Computed values

S6 Sn2 Ti1 (#164) was studied in PET-OMat-S+D3(BJ) (machine-learned potential), where its lowest optical phonon at the zone centre (negative if imaginary) equals -47.83 cm⁻¹.
Within DFT (PBE), BaTe3 (barium tritelluride) (#113) is found to have a lowest optical phonon at the zone centre (negative if imaginary) of 28.66 cm⁻¹.
Within DFT (PBE), CuPt-ordered In2PAs (#160) (-1% (0001) biaxial strain) is found to have a lowest optical phonon at the zone centre (negative if imaginary) of 44.88 cm⁻¹.
O4 Ta1 W1 (#65) was studied in PET-MAD-S 1.6 (machine-learned potential), where its lowest optical phonon at the zone centre (negative if imaginary) equals 118.4 cm⁻¹.
Within WC, cubic calcium titanium oxide (#221) is found to have a lowest optical phonon at the zone centre (negative if imaginary) of -110.8 cm⁻¹.
Within DFT (PBEsol), Sr2HfTiO6 (I4/m) is found to have a lowest optical phonon at the zone centre (negative if imaginary) of -26.76 cm⁻¹, a mean electronic relative permittivity of 5.251, a long-wavelength refractive index (mean over directions) of 2.292 and a birefringence (extraordinary less ordinary index) of 0.018.
Within MACE-MPA-0 (machine-learned potential), Au1 Co1 Pb4 (#97) is found to have a lowest optical phonon at the zone centre (negative if imaginary) of 12.55 cm⁻¹.
Within SevenNet-l3i5 (machine-learned potential), Cu1 Mg1 P1 (#62) ((100)-plane biaxial strain: +2%, cell clamped out of plane) is found to have a lowest optical phonon at the zone centre (negative if imaginary) of 56.15 cm⁻¹.